Crystal  Space group  Functional  Calculated E_gap [eV]
Tl2FeO5 (thallium iron oxide)  C2/c  r2SCAN+U  0.56
AlO(OH) (aluminium oxyhydroxide)  Fdd2  HSE06  7.93